Simulation summary

formula	space group	case	theory	atomic volume [Å³/atom]
CdZn4Se4Te	Imm2	external pressure of 1 GPa	HSE06	24.9